According to r²SCAN ΔSCF, monoclinic ZrO2 (P21/c, No. 14) (atom: O with 4 Zr at 2.15 to 2.27 Å) (remark: such values missed their lab check) has an O 1s core-level binding energy shift relative to the average over O sites in the perfect crystal of 0.22 eV.